HSE06 on r²SCAN geometries run on amorphous Ga-Zn mixed oxide with a molar Ga-to-Zn ratio of 1:1, O atom (bonded to 2 Ga and 1 Zn at 1.84 to 1.91 Å), defect-free quenched configuration #3 (remark: such values missed their lab check; a learned potential made the glass) finished: ¹⁷O C_Q = 6.17 MHz
LAK on r²SCAN geometries run on amorphous In-Ga-Zn oxide (In:Ga:Zn = 3:2:1), O atom (bonded to 3 In and 1 Zn; 3.55 Å from the defect) at an O vacancy (charge 0; the missing O was bonded to 3 In; nearest metals In at 1.7 Å, In at 2.0 Å, In at 2.3 Å, Ga at 3.0 Å and Ga at 3.5 Å) (remark: such values missed their lab check; a learned potential made the glass) finished: ¹⁷O C_Q = -2.48 MHz
LAK on r²SCAN geometries run on amorphous In-Ga-Zn-O (In:Ga:Zn = 1:1:2), O atom (bonded to 1 Ga and 3 Zn; 2.67 Å from the defect) at an O vacancy (charge +2; the missing O was bonded to 4 Zn; nearest metals Zn at 1.9 Å, Zn at 2.2 Å, Zn at 2.4 Å, Zn at 2.7 Å and Zn at 2.9 Å) (remark: such values missed their lab check; a learned potential made the glass) finished: ¹⁷O C_Q = -2.80 MHz
r²SCAN run on amorphous Ga-Zn mixed oxide with a molar Ga-to-Zn ratio of 2:1, O atom (bonded to 3 Zn; 3.56 Å from the defect) at interstitial H (charge +1; as a hydroxyl; nearest metals Ga at 2.4 Å, Zn at 2.4 Å, Ga at 2.6 Å, Ga at 3.1 Å and Ga at 3.3 Å) (remark: such values missed their lab check; a learned potential made the glass) finished: ¹⁷O C_Q = 4.33 MHz, electric field gradient asymmetry parameter = 0.35
HSE06 on r²SCAN geometries run on amorphous Ga-Zn mixed oxide with a molar Ga-to-Zn ratio of 1:2, O atom (bonded to 1 Ga and 2 Zn; 2.66 Å from the defect) at an O vacancy holding one H (charge +1; as H on metal; the missing O was bonded to 2 Ga and 1 Zn; nearest metals Ga at 2.1 Å, Zn at 2.3 Å, Ga at 2.4 Å, Ga at 3.0 Å and Zn at 3.2 Å) (remark: such values missed their lab check; a learned potential made the glass; includes a lasting rearrangement of the glass) finished: ¹⁷O C_Q = 5.26 MHz
HSE06 on r²SCAN geometries run on amorphous In-Ga-Zn-O (In:Ga:Zn = 5:1:3), O atom (bonded to 2 In and 2 Zn at 2.02 to 2.27 Å), defect-free quenched configuration #6 (remark: such values missed their lab check; a learned potential made the glass) finished: ¹⁷O C_Q = 3.42 MHz
LAK on r²SCAN geometries run on amorphous In-Ga-Zn-O (In:Ga:Zn = 2:3:1), O atom (bonded to 1 In and 2 Ga; to 1 In and 3 Ga without the defect; 3.11 Å from the defect) at an O vacancy (charge 0; the missing O was bonded to 1 In, 1 Ga and 1 Zn; nearest metals In at 1.8 Å, Ga at 2.0 Å, Zn at 2.2 Å, In at 3.3 Å and In at 3.5 Å) (remark: such values missed their lab check; a learned potential made the glass; includes a lasting rearrangement of the glass) finished: ¹⁷O C_Q = 5.20 MHz
HSE06 on r²SCAN geometries run on amorphous In-Ga-Zn oxide (In:Ga:Zn = 3:1:1), O atom (bonded to 3 In and 1 Zn at 1.95 to 2.32 Å), defect-free, quenched sample 5 (remark: such values missed their lab check; a learned potential made the glass) finished: ¹⁷O C_Q = 2.83 MHz